Calculated properties

- MnIr$_2$Al$_4$ in #166: DFT-r2SCAN (remark: metallic, and in good metals electrons carry most of the heat) bulk-to-shear modulus ratio 1.96, longitudinal sound velocity 5.70 km s⁻¹, v$_t$ 3.14 km s⁻¹, Debye velocity 3.50 km s⁻¹, Debye temperature 424 K, minimum lattice thermal conductivity 1.1 W/(m·K)
- HfTi$_4$Ir in #12: DFT-r2SCAN calculated band-gap energy (incl. SOC) 0.00 eV
- LaRhIr$_2$B$_2$ in #65: DFT-r2SCAN occupation n_5d per Ir atom 7.8, centroid of the occupied Ir 5d PDOS (E$_F$ = 0) -3.62 eV, occupation n_2p per B atom 2.5, centroid of the occupied B 2p PDOS (E$_F$ = 0) -4.61 eV
- Ru$_2$AlGe in #225: DFT-r2SCAN average QTAIM atomic volume of Ru 18.1 Å3, average QTAIM atomic volume of Al 4.8 Å3, average QTAIM atomic volume of Ge 12.2 Å3
- Fr$_6$NiSi$_2$O$_8$ in #2: r2SCAN+U net magnetic moment μ 0.0 μB/atom
- YIr$_4$Zn$_8$ in #139: DFT-r2SCAN Bader partial charge averaged over Y sites 1.80 e, Bader partial charge averaged over Ir sites -1.07 e, Bader partial charge averaged over Zn sites 0.31 e
- MgAu7Al2 in I4/mmm: DFT-r2SCAN C$_{11}$ 161 GPa, C$_{12}$ 86.9 GPa, C$_{13}$ 107 GPa, C$_{33}$ 171 GPa, C$_{44}$ 37.7 GPa, C$_{66}$ 12.7 GPa
- MgPd5As2 in C2/m: DFT-r2SCAN E$_f$ -0.4 eV per atom
- CeNiNpO6 in P-31c: r2SCAN+U volume per atom 13 Å³ per atom
- RuPdAs in #216: DFT-r2SCAN volume per atom 16 Å³ per atom
- K$_3$Pm$_2$DyS$_6$ in #12: r2SCAN+rVV10 average QTAIM atomic volume of K 20.8 Å3, average QTAIM atomic volume of Pm 18.4 Å3, average QTAIM atomic volume of Dy 15.9 Å3, average QTAIM atomic volume of S 33.7 Å3
- C$_8$H$_7$ClO$_2$S in #14: r2SCAN+rVV10 E$_f$ -0.3 eV per atom
- LaAu2ZnGa2 in P-3m1: DFT-r2SCAN average QTAIM atomic volume of La 23.1 Å3, average QTAIM atomic volume of Au 24.4 Å3, average QTAIM atomic volume of Zn 13.5 Å3, average QTAIM atomic volume of Ga 17.4 Å3
- CeAg2TeO6 in R-3, no. 148: DFT-r2SCAN occupation n_4d per Ag atom 9.9, silver 4d band centre (filled states only, valence band top at zero) -1.43 eV, occupation n_5d per Ce atom 1.5, cerium 5d band centre (filled states only, valence band top at zero) -3.78 eV, occupation n_4f per Ce atom 0.9, cerium 4f band centre (filled states only, valence band top at zero) -1.87 eV
- Zr3PtO in Cmcm: DFT-r2SCAN E$_f$ -1.7 eV per atom
- Ba$_2$Zn$_2$AsPO in #8: DFT-r2SCAN linear pressure coefficient of E$_g$ -13.1 meV/GPa, calculated hydrostatic deformation potential of the gap (dE_g/dlnV) 0.76 eV, calculated hydrostatic deformation potential of the lowest direct gap (dE/d ln V) 0.25 eV, B 57.6 GPa
- In$_2$AlF$_6$ in #12: DFT-r2SCAN volume per atom 14 Å³ per atom
- Ag4Zn8Al in Pmm2: DFT-r2SCAN calculated electronic band gap 0.0 eV
- Tl$_3$CaCd$_2$F$_9$ in #164: r2SCAN shifted to the HSE06 gap lowest photon energy with direct absorption coefficient α$_{dir}$ ≥ 1 μm⁻¹ 5.50 eV, calculated E$_{onset}$ − E$_g$ 0.04 eV, lowest photon energy with direct absorption coefficient α$_{dir}$ ≥ 10 μm⁻¹ 5.63 eV, 589 nm absorption coefficient due to k-conserving transitions 0.00 per μm, η$_{max}$ of an ideal 0.5 μm thick solar cell (direct transitions only) 0.0 %
- RbAmSe$_2$ in #166: r2SCAN+rVV10 americium site moment 6.01 μB, selenium site moment -0.14 μB
- MnRhAs in #189: DFT-r2SCAN interband contribution to ε$_2$ at 3 eV 16, interband contribution to ε$_2$ at 5 eV 8.0
- LaPtCuGa$_2$ in #129: DFT-r2SCAN free-carrier plasma energy without interband screening 4.18 eV, lowest principal unscreened plasma frequency 3.71 eV, lowest-energy plasmon 13.14 eV, −ε$_1$/ε$_2$ at 633 nm 0.37, solar absorptivity of the opaque material 39 %, luminous transmittance T$_{lum}$ for a 10 nm thin film 29 %
- Ba$_2$ScMg$_3$Sn$_4$ in #115: DFT-r2SCAN Bader partial charge averaged over Ba sites 1.24 e, Bader partial charge averaged over Sc sites 1.43 e, Bader partial charge averaged over Mg sites 1.43 e, Bader partial charge averaged over Sn sites -2.05 e
- Li2NpPuF8 in I-4: r2SCAN+U average QTAIM atomic volume of Li 3.1 Å3, average QTAIM atomic volume of Np 17.9 Å3, average QTAIM atomic volume of Pu 17.3 Å3, average QTAIM atomic volume of F 14.8 Å3